Formula & Space group & Method & Remark & Polycrystalline transverse sound velocity [km/s] & Debye characteristic temperature from elastic data [K] \\
\hline
Hg4SeTe2S & Pm & Stillinger-Weber (force field) & - & 1.445 & 155.8 \\
Cd$_8$Zn$_3$HgS$_2$Se$_{10}$ & P1 & Stillinger-Weber (force field) & - & 2.340 & 261.9 \\
Rb$_2$Cd$_8$AsP$_5$ & P2/m & SevenNet-l3i5 (machine-learned potential) & - & 1.758 & 195.2 \\
Cs$_2$AgAuO$_2$ & Fmmm & DFT (PBEsol) & - & 1.218 & 137.0 \\
AlInP6O18 & P1 & MACE-MPA-0 (machine-learned potential) & - & 3.866 & 538.8 \\
Cd2Zn8Te3S3Se4 & Pm & Stillinger-Weber (force field) & - & 2.465 & 282.4 \\
TiFeCo2 & Fm-3m & DFT (PBEsol) & doubtful & 3.057 & 449.1 \\
YSc$_2$In$_2$N$_5$ & Imm2 & MACE-MPA-0 (machine-learned potential) & - & 4.090 & 577.4 \\